First-principles data

crystal	symmetry	system	theory	remark	heat of formation [eV/atom]
Sr2NdRuO6	Fm-3m	-	SOGGA11	doubtful	-2.0
Pu$_2$O$_2$Te	P$\bar{3}$m1, no. 164	-	GGA-PBEsol	-	-2.6
BaCaHg$_2$Bi$_4$	Imma, no. 74	-	GGA-PBEsol	-	-0.5
Mn$_5$Co$_6$In	Cmmm, no. 65	-	GGA-PBEsol	-	0.0
Ge$_2$SnSSe$_2$	C2, no. 5	C2-ordered, unlike-pair fraction 56%	DFT-LDA	-	-0.3
PtCu$_2$Al$_3$	P4/mmm, no. 123	-	LAK	doubtful: it includes the strain energy of another functional's geometry	-0.4
niobium trisulphide (NbS$_3$)	Cmcm, no. 63	-	r2SCAN+D3(BJ)	-	-1.0
AgCuHgGeSe4	Ama2	-	r2SCAN meta-GGA	-	-0.2
CaY$_2$Au$_2$AgIn$_3$	Imm2, no. 44	-	r2SCAN meta-GGA	-	-0.7
ZrPdCuTl	F$\bar{4}$3m, no. 216	-	OFR2	-	-0.3
Ca2CdSbBi	Cmc21	-	SOGGA	doubtful: it includes the strain energy of another functional's geometry	-0.7
CaMgZnSi2	I-4m2	-	HSE06 hybrid DFT	-	-0.3
Ti3VAl2N2	P-3m1	P-3m1 order with 0% unlike pairs	GGA-PBEsol	-	-1.2
Ca$_2$ScO$_3$F	P4/nmm, no. 129	-	DFT-LDA	doubtful: it includes the strain energy of another functional's geometry	-3.6
Sr$_3$NiN$_3$	Cmcm, no. 63	-	MACE-MPA-0 (machine-learned potential)	-	-0.5
Tl$_4$SSe	C2/m, no. 12	-	r2SCAN+rVV10	-	-0.4
Nb2SSeTe2	P3m1	P3m1 order with 4% unlike pairs	HSE06+D3(BJ)	doubtful: it includes the strain energy of another functional's geometry	-0.8
VMo2PtTe8	P2/m	-	rev-vdW-DF2	-	-0.1
Hf$_3$InC	Cmcm, no. 63	-	r2SCAN meta-GGA	-	-0.7
A15 V$_3$Au	-	-	BEEF-vdW	-	0.0
B$_2$Al$_2$AsSb$_3$	Fmm2, no. 42	-	r2SCAN meta-GGA	-	0.2
LiGeP	R3m, no. 160	-	PET-OMat-S (machine-learned potential)	-	-0.3
MgZn$_2$SSe$_2$	Imm2, no. 44	-	HSE06 hybrid DFT	-	-1.1
KHgPS$_4$	I$\bar{4}$, no. 82	-	r2SCAN meta-GGA	-	-0.6
KSrAs	P4/nmm, no. 129	-	AM05	-	-0.8
MgBeZn4S6	Cm	-	PET-MAD-S 1.6 (machine-learned potential)	-	-1.2
Pt$_5$Sn$_2$	P4/mmm, no. 123	-	r2SCAN meta-GGA	-	-0.4
Pb$_4$SSe$_3$	R$\bar{3}$m, no. 166	-	PET-MAD-S 1.6 (machine-learned potential)	-	-0.7
SnIn$_4$Se$_7$	P$\bar{3}$m1, no. 164	-	DFT-LDA	-	-0.5
Ga$_3$AlBP$_5$	R3m, no. 160	-	r2SCAN+SOC	-	-0.4
Ni$_5$AgP	P4/mmm, no. 123	-	GGA-PBEsol	-	-0.1
ZnPb2SnS4	C2/m	-	r2SCAN meta-GGA	doubtful: it relaxed to a cell whose proportions differ from the given one's by over 8%	-0.6